Calculated properties

Ga4 Ir2 La1 Y1 in Amm2 | r²SCAN | electric field gradient asymmetry η at the lanthanum nucleus: 0.51
tetragonal HfSiS (001) covered by monoclinic Ni3Sn4 (100) | r2SCAN+rVV10 (remark: the work of separation and contact potential missed their lab checks) | interfacial work of separation: 0.95 J/m2 | work function difference (film minus the substrate): -0.32 eV
Ba2 Mn1 O6 Y1 in Fm-3m | r²SCAN | Curie temp.: 56 K | mean-field ordering temperature: 61 K | Curie–Weiss temperature: 61 K | magnon energy bandwidth: 9.6 meV
Ge2 La8 Pd1 in C2/m | r²SCAN | unsigned quadrupole coupling constant (QCC) of Ge: 11.8 MHz | highest nuclear quadrupole resonance frequency of germanium: 1.97 MHz